When PdBi₃ intermetallic (space group C2/c, monoclinic) is calculated with r2SCAN, the volume is 27.7 Å³/atom.
When MgV₂O₆H₂ (space group Pnma, orthorhombic) is calculated with r2SCAN, the energy of formation is -2.29 eV/atom.